3C-carborundum, K_Si center, Δμ_i = 0 for all elements, relative to the elemental phases
functional: r²SCAN with HSE06 band edges
remark: not converged with the cell's size; not checked against measurements
E_form (E_F at midgap): 9.35 eV
lowest-formation-energy charge state at midgap: 1 e